compound & system & functional & remark & result \\
\hline
the reaction cyclo[C(CH)CCCHCH]* → cyclo[CCCCHCH]* + CH* on Al-terminated D023-ZrAl3(110) & - & harmonic transition-state theory on RPBE//rev-vdW-DF2 & - & base-10 logarithm of the forward reaction rate constant in s⁻¹ at 200 °C -5.8; base-10 logarithm of the forward reaction rate constant in s⁻¹ at 300 °C -2.5; base-10 logarithm of the forward reaction rate constant in s⁻¹ at 400 °C -0.1; lg(k_rev/s⁻¹) at 300 °C, site-normalised, unit coverages 1.6 \\
diamond (carbon) & W substitutional, charge +2, W relaxed off the site, no free-carrier scattering, 1e20 defects/cm³, 300 K, relaxation-time approximation & HSE06 (partly with r2SCAN force constants) + T-matrix and Boltzmann transport & the same calculation in r2SCAN missed its lab check on dopants that give free carriers; from a small supercell, whose images affect the defect strongly & frequency up to which the spectral thermal conductivity integrates to 50% of κ_lat 12 THz; phonon MFP Λ at κ_cum/κ_L = 50% 100 nm \\